LDA+U predicts that PdO2 (space group P-3m1, No. 164) (remark: doubtful: it relaxed to a cell whose proportions differ from the given one's by over 8%; without LO-TO splitting) has a highest optical phonon frequency at Γ of 589 cm-1. PBEsol predicts that ordered PbS0.6Se0.4 (space group R-3m, No. 166) (-1.5% uniaxial strain along [0001]) has an E_strain of 0.939 meV atom⁻¹ and a σ_uniaxial (tensile > 0) of -0.740 GPa.